orthorhombic Ag2CuSn (100) surface [Pmn21], t_film = 6.9 Å by PBE (remark: doubtful: it includes the strain energy of another functional's geometry) → surface energy 0.56 J/m²
tetragonal SiGe2N4 [I-42d], neutral vacant Si site, 28-atom cell, μi = μi(pure element) by PET-OMat-S (machine-learned potential) → formation energy 10.08 eV
rhombohedral HfSiC2 [R3m] by PBE (remark: doubtful) → mean electron effective mass 0.44 electron masses
alpha-Li3N (10-10) surface, t_film = 12.5 Å by PBEsol → theoretical band gap 0.92 eV [measured: bulk Li3N (P6/mmm): band gap = 2.2 eV (300 K)]